dilute solid solution of gold in copper held at 620 °C and −1.5 GPa; DFT-PBEsol (remark: positive pressure is hydrostatic tension); binding energy of the vacancy–solute complex 0.156 eV; impurity–vacancy exchange barrier 0.820 eV; solute-induced relaxation volume 6.63 Å^3
Hf in Rh at 800 °C and −0.8 GPa; DFT-PBEsol (remark: positive pressure is hydrostatic tension); binding energy of the vacancy–solute complex 0.130 eV; impurity–vacancy exchange barrier 1.04 eV; solute-induced relaxation volume 5.49 Å^3
dilute solid solution of indium in copper held at 430 °C and +1.5 GPa; DFT-PBEsol (remark: positive pressure is hydrostatic tension); binding energy of the vacancy–solute complex 0.277 eV; impurity–vacancy exchange barrier 0.384 eV
Sc in Cu at 390 °C and −0.3 GPa; VASP (PBE) (remark: positive pressure is hydrostatic tension); binding energy of the vacancy–solute complex 0.230 eV; solute-induced relaxation volume 10.2 Å^3; attempt rate 5.61 THz; log₁₀ D<sub>solute</sub> (cm²/s) -14.24
dilute solid solution of lead in iridium held at 700 °C and −0.3 GPa; our DFT code (LDA) (remark: positive pressure is hydrostatic tension); binding energy of the vacancy–solute complex 0.669 eV; solute-induced relaxation volume 6.96 Å^3; attempt rate 2.07 THz; log₁₀ D<sub>solute</sub> (cm²/s) -20.40
Sb in Ir at 800 °C and +0.9 GPa; DFT-PBEsol (remark: positive pressure is hydrostatic tension); binding energy of the vacancy–solute complex 0.683 eV; solute-induced relaxation volume 5.04 Å^3; attempt rate 2.22 THz
Pb in Ag at 360 °C and +0.6 GPa; DFT-PBEsol (remark: positive pressure is hydrostatic tension); binding energy of the vacancy–solute complex 0.253 eV; attempt rate 1.63 THz
dilute solid solution of antimony in rhodium held at 350 °C and +0.5 GPa; VASP (PBE) (remark: positive pressure is hydrostatic tension); binding energy of the vacancy–solute complex 0.345 eV; solute-induced relaxation volume 5.92 Å^3; attempt rate 2.38 THz; log₁₀ D<sub>solute</sub> (cm²/s) -24.86
Zr in Cu at 330 °C and −0.3 GPa; our DFT code (LDA) (remark: positive pressure is hydrostatic tension); binding energy of the vacancy–solute complex 0.452 eV; solute-induced relaxation volume 11.5 Å^3; activation energy Q for solute diffusion 1.69 eV; log₁₀ D<sub>solute</sub> (cm²/s) -16.15
dilute solid solution of thallium in silver held at 620 °C and −1.5 GPa; VASP (PBE) (remark: positive pressure is hydrostatic tension); binding energy of the vacancy–solute complex 0.189 eV; impurity–vacancy exchange barrier 0.259 eV; attempt rate 1.16 THz; log₁₀ D<sub>solute</sub> (cm²/s) -10.01
Bi in Cu at 200 °C and +0.4 GPa; our DFT code (LDA) (remark: positive pressure is hydrostatic tension); binding energy of the vacancy–solute complex 0.786 eV; impurity–vacancy exchange barrier 0.221 eV; activation energy Q for solute diffusion 1.40 eV; log₁₀ D<sub>solute</sub> (cm²/s) -16.99
dilute solid solution of thallium in copper held at 350 °C and −1.5 GPa; our DFT code (LDA) (remark: positive pressure is hydrostatic tension); binding energy of the vacancy–solute complex 0.492 eV; impurity–vacancy exchange barrier 0.320 eV; solute-induced relaxation volume 11.8 Å^3; log₁₀ D<sub>solute</sub> (cm²/s) -16.63
dilute solid solution of gold in aluminum held at 225 °C and +0.6 GPa; our DFT code (LDA) (remark: positive pressure is hydrostatic tension); binding energy of the vacancy–solute complex 0.149 eV; impurity–vacancy exchange barrier 0.527 eV; attempt rate 0.752 THz; log₁₀ D<sub>solute</sub> (cm²/s) -13.67
Sn dissolved in Cu at 230 °C; VASP (PBE); binding energy of the vacancy–solute complex 0.393 eV; solute-induced relaxation volume 11.8 Å^3; activation energy Q for solute diffusion 1.51 eV; log₁₀ D<sub>solute</sub> (cm²/s) -17.16
Bi in Ag at 410 °C and −1.5 GPa; VASP (PBE) (remark: positive pressure is hydrostatic tension); binding energy of the vacancy–solute complex 0.321 eV; attempt rate 1.73 THz; log₁₀ D<sub>solute</sub> (cm²/s) -11.74
Sb dissolved in Ag at 400 °C; VASP (PBE); binding energy of the vacancy–solute complex 0.260 eV; solute-induced relaxation volume 7.69 Å^3; attempt rate 1.93 THz; log₁₀ D<sub>solute</sub> (cm²/s) -11.17
Sb in Cu at 250 °C and −0.5 GPa; DFT-PBEsol (remark: positive pressure is hydrostatic tension); binding energy of the vacancy–solute complex 0.475 eV; solute-induced relaxation volume 10.9 Å^3
dilute solid solution of tantalum in copper held at 500 °C and +0.9 GPa; VASP (PBE) (remark: positive pressure is hydrostatic tension); binding energy of the vacancy–solute complex 0.0612 eV; solute-induced relaxation volume 8.42 Å^3; attempt rate 3.97 THz; log₁₀ D<sub>solute</sub> (cm²/s) -13.24
Pb dissolved in Al at 265 °C; our DFT code (LDA); binding energy of the vacancy–solute complex 0.407 eV; attempt rate 1.48 THz; log₁₀ D<sub>solute</sub> (cm²/s) -9.873
dilute solid solution of aluminum in silver held at 400 °C and −1.5 GPa; DFT-PBEsol (remark: positive pressure is hydrostatic tension); binding energy of the vacancy–solute complex 0.0124 eV; solute-induced relaxation volume -2.45 Å^3; attempt rate 2.50 THz